DFT results

NaTiSbO₅ [No. 15] | DFT (r2SCAN) | mean Bader charge (Na) 0.90 e | mean Bader charge (Ti) 2.27 e | mean Bader charge (Sb) 3.15 e | mean Bader charge (O) -1.26 e
La₈CoRuRh₂ [No. 10] | DFT (r2SCAN) | mean Bader charge (La) 0.97 e | mean Bader charge (Co) -1.77 e | mean Bader charge (Ru) -2.06 e | mean Bader charge (Rh) -1.98 e
Mg3GaAl [Immm] | DFT (r2SCAN) | mean Bader charge (Mg) 1.28 e | mean Bader charge (Ga) -2.80 e | mean Bader charge (Al) -1.03 e
Rb2GdCl5 [Pnma] | r2SCAN+rVV10 | mean Bader charge (Rb) 0.86 e | mean Bader charge (Gd) 2.12 e | mean Bader charge (Cl) -0.77 e
RbKOs₂O₈ [No. 119] | DFT (r2SCAN) | mean Bader charge (Rb) 0.91 e | mean Bader charge (K) 0.91 e | mean Bader charge (Os) 2.58 e | mean Bader charge (O) -0.87 e
Zr5Si2Bi2 [Cmce] | DFT (r2SCAN) | mean Bader charge (Zr) 1.25 e | mean Bader charge (Si) -1.75 e | mean Bader charge (Bi) -1.37 e
WMnNi₆ [No. 123] | DFT (r2SCAN) | mean Bader charge (W) 0.85 e | mean Bader charge (Mn) 0.71 e | mean Bader charge (Ni) -0.26 e
Cs₄Tc₆Se₁₃ [No. 15] | r2SCAN+rVV10 | mean Bader charge (Cs) 0.80 e | mean Bader charge (Tc) 0.70 e | mean Bader charge (Se) -0.57 e
AgIn₃Sn [No. 69] | DFT (r2SCAN) | mean Bader charge (Ag) -0.36 e | mean Bader charge (In) 0.16 e | mean Bader charge (Sn) -0.11 e
Na₅NiO₂S [No. 123] | DFT (r2SCAN) | mean Bader charge (Na) 0.84 e | mean Bader charge (Ni) 0.26 e | mean Bader charge (O) -1.40 e | mean Bader charge (S) -1.66 e
K₂GeO₃ [No. 36] | DFT (r2SCAN) | mean Bader charge (K) 0.85 e | mean Bader charge (Ge) 2.40 e | mean Bader charge (O) -1.37 e
MgTaCo4 [F-43m] | DFT (r2SCAN) | mean Bader charge (Mg) 1.59 e | mean Bader charge (Ta) 0.90 e | mean Bader charge (Co) -0.62 e
Ba2Rh12Si7 [P-6] | DFT (r2SCAN) | mean Bader charge (Ba) 1.19 e | mean Bader charge (Rh) -0.65 e | mean Bader charge (Si) 0.78 e
ScMg₂Ga₃ [No. 123] | DFT (r2SCAN) | mean Bader charge (Sc) 1.32 e | mean Bader charge (Mg) 1.55 e | mean Bader charge (Ga) -1.47 e
CuMn₄GaSe₈ [No. 216] | DFT (r2SCAN) | mean Bader charge (Cu) 0.49 e | mean Bader charge (Mn) 1.20 e | mean Bader charge (Ga) 1.08 e | mean Bader charge (Se) -0.79 e
AgAuSe [No. 9] | r2SCAN+rVV10 | mean Bader charge (Ag) 0.36 e | mean Bader charge (Au) -0.06 e | mean Bader charge (Se) -0.29 e